Calculated properties

Formula & Case & Functional & Remark & Result \\
\hline
HNMe2 adsorbed on bare TiC(100) & coverage 0.82 per nm², intact & r²SCAN+rVV10 & - & shortest N_ads–Ti_surf bond distance 2.35 Å; largest Δd(C-N) on adsorption 0.016 Å \\
N2O adsorbed on bare TiN(111), ending in Ti & coverage 1.08 per nm², intact & vdW-DF2 & the program warned about an electronic state; may include a change of the slab's magnetic state; at best metastable, as a reacted form is lower in r2SCAN+rVV10 & shortest N_ads–Ti_surf bond distance 2.07 Å \\